Computed values

ZnHgCdS3 in P3m1 by PBE → hole mass (harmonic mean over directions) 0.197 m_e, shear modulus (Hill average) 19.53 GPa, Young's modulus (Hill average) 52.51 GPa, elastic constant C11 84.12 GPa, elastic constant C12 41.21 GPa
Sn2Hf2TeS3Se4 in P1 by r2SCAN (remark: doubtful) → hole mass (harmonic mean over directions) 2.616 m_e
InAl2ScO6 in R3 by PBE → hole mass (harmonic mean over directions) 1.970 m_e
B3C6P2N in P1 by PBE → hole mass (harmonic mean over directions) 0.379 m_e
Cd4HgTe5 in I-4 by PBEsol → hole mass (harmonic mean over directions) 0.083 m_e
NbTaScLuO8 in P2 by PBEsol (remark: doubtful) → hole mass (harmonic mean over directions) 2.181 m_e
SnZrHf2O8 in I-42m by revPBE → hole mass (harmonic mean over directions) 1.574 m_e
Bi3SbTe6 in Pm by r2SCAN+D3(BJ) → hole mass (harmonic mean over directions) 0.155 m_e
Sn5MgO6 in Pm by revTPSS → hole mass (harmonic mean over directions) 0.962 m_e
Zr2TiHfSr4O12 in P4/m by r2SCAN (remark: doubtful) → hole mass (harmonic mean over directions) 2.083 m_e
ordered W0.5Mo0.5Se2 in Pmmn, atomically thin sheet, 1-layer by LDA → hole mass (harmonic mean over directions) 0.595 m_e
NiYSb in F-43m by PBEsol → hole mass (harmonic mean over directions) 0.258 m_e, highest zone-centre vibration of the computed cell 209.4 cm⁻¹
Bi2LaFeO6 in R3 by PBE (remark: doubtful) → hole mass (harmonic mean over directions) 2.140 m_e
ordered AlAs0.25Sb0.75 in P-43m by r2SCAN → hole mass (harmonic mean over directions) 0.208 m_e, highest zone-centre vibration of the computed cell 357.7 cm⁻¹
Zn4Si3GeN8 in P1 by PBE (remark: doubtful) → hole mass (harmonic mean over directions) 1.377 m_e
Zr2N2ClBr in R3m by LDA → hole mass (harmonic mean over directions) 0.961 m_e, shear modulus (Hill average) 27.26 GPa, Young's modulus (Hill average) 71.00 GPa, elastic constant C11 189.1 GPa, elastic constant C12 85.71 GPa
Sn3ZrSe8 in P-3m1, atomically thin sheet, 1-layer by LAK → hole mass (harmonic mean over directions) 0.498 m_e
boron nitride (BN) in P-6m2, atomically thin sheet, 1-layer by rev-vdW-DF2 → hole mass (harmonic mean over directions) 0.649 m_e
In2AlP2Sb in Imm2 by PBE → hole mass (harmonic mean over directions) 0.117 m_e
Ga2TeSe in R3m, sheet, 1 layer by PBE+D3(BJ) → hole mass (harmonic mean over directions) 0.191 m_e
alpha-SnSe in Pnma, sheet, 3 layers by optB88-vdW (remark: doubtful) → hole mass (harmonic mean over directions) 0.325 m_e
Al5YN6 in P2/m by mBJ → hole mass (harmonic mean over directions) 0.625 m_e
Zr2GeSi3N8 in R-3m by revPBE → hole mass (harmonic mean over directions) 1.094 m_e, energy of mixing from Ge3Si3N8 and Zr3Si3N8 in the R-3m structure 40.21 meV/atom
MoWS2Te2 in Cm by PBE+D3(BJ) → hole mass (harmonic mean over directions) 0.842 m_e
LiNaI6O16 in P-4 by AM05 (remark: doubtful) → hole mass (harmonic mean over directions) 3.572 m_e
Zn5CdS4Te2 in Cm by GLLB-SC (remark: doubtful) → hole mass (harmonic mean over directions) 0.569 m_e
PbSnGe6Te8 in Cm by PBEsol → hole mass (harmonic mean over directions) 0.093 m_e, energy of mixing from SnGe3Te4 and PbGe3Te4 in the Cm structure 0.677 meV/atom
SnGeS4 in P2/m by PBE+D3(BJ) (remark: doubtful) → hole mass (harmonic mean over directions) 0.786 m_e
AlGa2P2As in P3m1 by PBEsol → hole mass (harmonic mean over directions) 0.224 m_e, shear modulus (Hill average) 47.44 GPa, Young's modulus (Hill average) 118.8 GPa, elastic constant C11 151.3 GPa, elastic constant C12 47.98 GPa
tin monoxide (SnO) in Pmn21 by rev-vdW-DF2 → hole mass (harmonic mean over directions) 0.883 m_e
AlSc3InYN6 in Cm by PBE → hole mass (harmonic mean over directions) 0.616 m_e
TiZrPbSrO6 in Pmm2 by PBE → hole mass (harmonic mean over directions) 0.586 m_e